We ran DFT-r2SCAN on orthorhombic AgGa3Y4 [Imm2] and found that its magnetic moment is 0.1 μ_B/atom.

We ran r2SCAN+U on monoclinic CuFeO6Ru2 [C2/m] (remark: the magnetic order is undecided) and found that its magnetic moment is 0.2 μ_B/atom.

We ran DFT-HSE06 on cubic BaNaO6TaTi [F-43m] and found that its magnetic moment is 0.0 μ_B/atom.

When V3MoO6 [R3] is calculated with r2SCAN+U, the magnetic moment is 0.0 μ_B/atom.

We ran DFT-r2SCAN on tetragonal Co4Cu5Se8 [P-4m2] and found that its magnetic moment is 0.2 μ_B/atom.

We ran DFT-r2SCAN on orthorhombic AgBiCs2 [Cmcm] and found that its magnetic moment is 0.0 μ_B/atom.

We ran DFT-r2SCAN on RaRhCuH6 [R3m] and found that its magnetic moment is 0.0 μ_B/atom.

We ran r2SCAN+rVV10 on cubic SiO2 (silica) [I-43m] and found that its magnetic moment is 0.0 μ_B/atom.

When monoclinic NiO4Sc2 [P21/c] is calculated with r2SCAN+U, the magnetic moment is 0.0 μ_B/atom.

When triclinic Cu4FeLu4Mn3O20Sc4 [P1] is calculated with r2SCAN+U, the magnetic moment is 0.0 μ_B/atom.

When CuCdSbSe3 [P213] is calculated with r2SCAN+rVV10, the magnetic moment is 0.0 μ_B/atom.

We ran DFT-r2SCAN on rhombohedral GeSn2 [R3m] and found that its magnetic moment is 0.0 μ_B/atom.